First-principles data

Compound; Symmetry; Theory; Result
ScNiRu2Ga4; R-3m; DFT (r2SCAN); "electric field gradient (EFG) Vzz at scandium nuclei -0.73 ×10²¹ V/m²; (Vxx − Vyy)/Vzz at the Sc site 0.00; magnitude of the Sc quadrupole coupling constant 3.88 MHz; highest-frequency Sc NQR line 0.831 MHz; electric field gradient (EFG) Vzz at nickel nuclei 1.53 ×10²¹ V/m²; (Vxx − Vyy)/Vzz at the Ni site 0.00"
ZrMoB3; Cmcm; DFT (r2SCAN); "electric field gradient (EFG) Vzz at zirconium nuclei 2.57 ×10²¹ V/m²; (Vxx − Vyy)/Vzz at the Zr site 0.42; magnitude of the Zr quadrupole coupling constant 10.9 MHz; highest-frequency Zr NQR line 3.18 MHz; electric field gradient (EFG) Vzz at molybdenum nuclei -6.93 ×10²¹ V/m²; (Vxx − Vyy)/Vzz at the Mo site 0.72"
MgNi4Zn5; P4/mmm; DFT (r2SCAN); "electric field gradient (EFG) Vzz at magnesium nuclei 0.41 ×10²¹ V/m²; (Vxx − Vyy)/Vzz at the Mg site 0.00; magnitude of the Mg quadrupole coupling constant 1.98 MHz; highest-frequency Mg NQR line 0.593 MHz"
hexagonal Zr₆MnAs₂; P6̄2m; DFT (r2SCAN); "electric field gradient (EFG) Vzz at manganese nuclei 2.55 ×10²¹ V/m²; (Vxx − Vyy)/Vzz at the Mn site 0.02; magnitude of the Mn quadrupole coupling constant 20.4 MHz; highest-frequency Mn NQR line 6.11 MHz; electric field gradient (EFG) Vzz at arsenic nuclei 0.41 ×10²¹ V/m²; (Vxx − Vyy)/Vzz at the As site 0.04"
monoclinic Na₂Sc₂TiSe₆; C2/m; DFT (r2SCAN); "electric field gradient (EFG) Vzz at sodium nuclei -0.29 ×10²¹ V/m²; (Vxx − Vyy)/Vzz at the Na site 0.09; magnitude of the Na quadrupole coupling constant 0.732 MHz; highest-frequency Na NQR line 0.366 MHz; electric field gradient (EFG) Vzz at scandium nuclei -0.40 ×10²¹ V/m²; (Vxx − Vyy)/Vzz at the Sc site 0.91"
monoclinic C₁₈H₁₀Br₂Cl₄N₂; P2₁/c; r2SCAN+rVV10; "electric field gradient (EFG) Vzz at nitrogen nuclei -10.3 ×10²¹ V/m²; (Vxx − Vyy)/Vzz at the N site 0.23; magnitude of the N quadrupole coupling constant 5.10 MHz; highest-frequency N NQR line 4.12 MHz; electric field gradient (EFG) Vzz at bromine nuclei 71.9 ×10²¹ V/m²; (Vxx − Vyy)/Vzz at the Br site 0.08"
HgSnF6; R-3; DFT (r2SCAN); "electric field gradient (EFG) Vzz at tin nuclei -1.61 ×10²¹ V/m²; (Vxx − Vyy)/Vzz at the Sn site 0.00; electric field gradient (EFG) Vzz at fluorine nuclei 13.2 ×10²¹ V/m²; (Vxx − Vyy)/Vzz at the F site 0.29"
triclinic Cs₂Al₂O(AsO₄)₂; P1̄; DFT (r2SCAN); "electric field gradient (EFG) Vzz at cesium nuclei 7.68 ×10²¹ V/m²; (Vxx − Vyy)/Vzz at the Cs site 0.46; magnitude of the Cs quadrupole coupling constant 0.637 MHz; highest-frequency Cs NQR line 0.134 MHz; electric field gradient (EFG) Vzz at aluminum nuclei -2.45 ×10²¹ V/m²; (Vxx − Vyy)/Vzz at the Al site 0.03"
orthorhombic PtAu₁₄In; Amm2; DFT (r2SCAN); "electric field gradient (EFG) Vzz at indium nuclei -6.70 ×10²¹ V/m²; (Vxx − Vyy)/Vzz at the In site 0.06; magnitude of the In quadrupole coupling constant 125 MHz; highest-frequency In NQR line 20.8 MHz"
cubic Ca₄P₂Te; Fd3̄m; r2SCAN+rVV10; electric field gradient (EFG) Vzz at tellurium nuclei 0.00 ×10²¹ V/m²
Rh2CuB; Cmcm; DFT (r2SCAN); "electric field gradient (EFG) Vzz at rhodium nuclei -2.75 ×10²¹ V/m²; (Vxx − Vyy)/Vzz at the Rh site 0.40; electric field gradient (EFG) Vzz at copper nuclei -0.56 ×10²¹ V/m²; (Vxx − Vyy)/Vzz at the Cu site 0.51; magnitude of the Cu quadrupole coupling constant 2.96 MHz; highest-frequency Cu NQR line 1.54 MHz"
C8H6S2; P21/c; r2SCAN+rVV10; "electric field gradient (EFG) Vzz at sulfur nuclei 16.5 ×10²¹ V/m²; (Vxx − Vyy)/Vzz at the S site 0.53; magnitude of the S quadrupole coupling constant 27.6 MHz; highest-frequency S NQR line 14.4 MHz"
monoclinic Fr₂K₄Fe₂O₅; C2/m; r2SCAN+U; "electric field gradient (EFG) Vzz at francium nuclei 21.6 ×10²¹ V/m²; (Vxx − Vyy)/Vzz at the Fr site 0.97; electric field gradient (EFG) Vzz at iron nuclei -6.83 ×10²¹ V/m²; (Vxx − Vyy)/Vzz at the Fe site 0.91"
tetragonal Ce₃Ni₂B₂N₃; I4/mmm; DFT (r2SCAN); "electric field gradient (EFG) Vzz at nickel nuclei -0.53 ×10²¹ V/m²; (Vxx − Vyy)/Vzz at the Ni site 0.00; magnitude of the Ni quadrupole coupling constant 2.07 MHz; highest-frequency Ni NQR line 1.03 MHz; electric field gradient (EFG) Vzz at boron nuclei -1.21 ×10²¹ V/m²; (Vxx − Vyy)/Vzz at the B site 0.00"
Fr2RbLuF6; Fm-3m; DFT (r2SCAN); "electric field gradient (EFG) Vzz at francium nuclei 0.00 ×10²¹ V/m²; electric field gradient (EFG) Vzz at rubidium nuclei 0.00 ×10²¹ V/m²; electric field gradient (EFG) Vzz at lutetium nuclei 0.00 ×10²¹ V/m²; electric field gradient (EFG) Vzz at fluorine nuclei 0.54 ×10²¹ V/m²; (Vxx − Vyy)/Vzz at the F site 0.00"
tetragonal NaLuZn₂F₈; I422; DFT (r2SCAN); "electric field gradient (EFG) Vzz at fluorine nuclei 5.63 ×10²¹ V/m²; (Vxx − Vyy)/Vzz at the F site 0.36"